YTi3Pd12 (P4/mmm, tetragonal), neutral B interstitial, 32 atoms per supercell, pure elements as reference by optB88-vdW (remark: doubtful: it includes the strain energy of another functional's geometry) -> formation energy 1.1 eV
ScZrCoGe2 (C2/m, monoclinic), neutral Co-on-Sc antisite defect, 30 atoms per supercell, pure elements as reference by PET-OMat-S (machine-learned potential) -> formation energy 2.8 eV
Sn5Ge8C (Cm, monoclinic), neutral Ge-on-Sn antisite defect (site 1 of 5), 42 atoms per supercell, pure elements as reference by r2SCAN -> formation energy 0.9 eV
BaAgIn6 (P4/mmm, tetragonal), neutral Ba vacancy, 32 atoms per supercell, pure elements as reference by r2SCAN+SOC (remark: doubtful) -> formation energy 3.2 eV
Pt2PdSi4 (R-3m, rhombohedral), neutral N interstitial, 28 atoms per supercell, pure elements as reference by r2SCAN -> formation energy 0.8 eV
HfTiMo2N2 (Pm, monoclinic), neutral Mo-on-Hf antisite defect, 24 atoms per supercell, pure elements as reference by r2SCAN -> formation energy 1.8 eV
Nb3WSe8, neutral Se vacancy (site 3 of 4) in a sheet, 36 atoms per supercell, pure elements as reference by HSE06 (remark: doubtful: it includes the strain energy of another functional's geometry) -> formation energy 1.9 eV
MgPtPdAu (Pmmm, orthorhombic), neutral Au vacancy, 32 atoms per supercell, pure elements as reference by HSE06 (remark: doubtful: it includes the strain energy of another functional's geometry) -> formation energy 1.7 eV
La2Pd4CuGa3 (P-4m2, tetragonal), neutral Pd vacancy (site 3 of 3), 30 atoms per supercell, pure elements as reference by r2SCAN -> formation energy 1.5 eV
CuSn2GaO4 (C2/m, monoclinic), neutral Cu-on-Sn antisite defect, 32 atoms per supercell, pure elements as reference by HSE06 (remark: doubtful: it includes the strain energy of another functional's geometry) -> formation energy 1.4 eV
sodalite-type Cd4Al6O12Te, neutral Al-on-Cd antisite defect, 46 atoms per supercell, pure elements as reference by HSE06 (remark: doubtful: it includes the strain energy of another functional's geometry) -> formation energy -0.8 eV
Cs2Sn2O3 (R-3m, rhombohedral), neutral O vacancy, 28 atoms per supercell, pure elements as reference by MACE-MPA-0 (machine-learned potential) -> formation energy 3.9 eV
InMnVF6 (P312, trigonal), neutral vanadium self-interstitial, 27 atoms per supercell, pure elements as reference by r2SCAN+rVV10 (remark: doubtful: the reference from which the result counts may be unsound) -> formation energy -0.6 eV
Sc10Ge3As3 (P-62m, hexagonal), neutral Ge-on-As antisite defect, 32 atoms per supercell, pure elements as reference by MS2 (remark: doubtful: it includes the strain energy of another functional's geometry) -> formation energy 0.7 eV
RuPt4Cu2Al (P4/mmm, tetragonal), neutral Cu vacancy (next to 8 Pt and 4 Ru), 32 atoms per supercell, pure elements as reference by MACE-MPA-0 (machine-learned potential) -> formation energy 1.4 eV
Ca2Zn6Si3 (P31m), neutral Ca vacancy, 33-atom cell, from the pure elements by PBEsol -> formation energy 3.0 eV
InAlPAs (I212121), neutral P vacancy, 32-atom cell, from the pure elements by PBEsol (remark: doubtful) -> formation energy 3.1 eV
VBr2 (P-3m1, trigonal), neutral Br vacancy, 27-site supercell, μ_V at the V-rich limit by SevenNet-0+D3(BJ) (machine-learned potential) (remark: not the ground state) -> formation energy 1.6 eV
Sc5Ir6Sn (C2/m, monoclinic), neutral B interstitial, 24 atoms per supercell, pure elements as reference by HSE06 (remark: doubtful: it includes the strain energy of another functional's geometry) -> formation energy 2.0 eV
TaW3Se7Te (P3m1, trigonal), neutral W vacancy (site 3 of 3), 48 atoms per supercell, pure elements as reference by r2SCAN+rVV10 -> formation energy 5.0 eV
Ga4Al3P3As4 (Cm, monoclinic), neutral H interstitial, 28 atoms per supercell, pure elements as reference by HSE06 -> formation energy 2.0 eV
InGaAl2P4 (P-4m2, tetragonal), neutral Al vacancy (site 2 of 3), 32 atoms per supercell, pure elements as reference by SevenNet-l3i5 (machine-learned potential) -> formation energy 3.2 eV
CaPt3B (P-31m, trigonal), neutral Ar interstitial, 30 atoms per supercell, pure elements as reference by PBEsol -> formation energy 7.1 eV
Y2Ni2Cu3 (C2/m, monoclinic), neutral Cu vacancy (6-fold site), 28 atoms per supercell, pure elements as reference by PBEsol -> formation energy 1.5 eV
In5AlSb6 (P-4m2, tetragonal), neutral In vacancy (site 1 of 3), 24 atoms per supercell, pure elements as reference by r2SCAN+SOC (remark: doubtful: it includes the strain energy of another functional's geometry) -> formation energy 2.8 eV
Sr2Ca3LaTe6 (C2/m), neutral Te vacancy (next to 3 Ca and 3 Sr), 36-atom cell, from the pure elements by WC (remark: doubtful: it includes the strain energy of another functional's geometry) -> formation energy 4.5 eV
FeCoAl (P3m1, trigonal), neutral Al-on-Co antisite defect (14-fold site), 36 atoms per supercell, pure elements as reference by PET-OMat-S (machine-learned potential) -> formation energy 0.4 eV
HfZr2S3Se3, neutral Zr vacancy (site 2 of 2) in a sheet, 27-atom cell, from the pure elements by PBEsol -> formation energy 6.0 eV
Mo3S3SeTe2 (Cm, monoclinic), neutral Te-on-S antisite defect (site 1 of 2), 36 atoms per supercell, pure elements as reference by PET-MAD-S 1.6+D3(BJ) (machine-learned potential) -> formation energy 1.2 eV
AgMnO2 (C2/m, monoclinic), neutral Mn vacancy, 36 atoms per supercell, pure elements as reference by r2SCAN+rVV10 (remark: not the ground state) -> formation energy 4.1 eV
KGeO6I (P312, trigonal), neutral O vacancy, 27 atoms per supercell, pure elements as reference by MACE-MPA-0 (machine-learned potential) -> formation energy 1.4 eV
InGa5As3Sb3 (Pm), neutral Sb vacancy (next to 4 Ga), 24-atom cell, from the pure elements by LDA (remark: doubtful: it includes the strain energy of another functional's geometry) -> formation energy 2.8 eV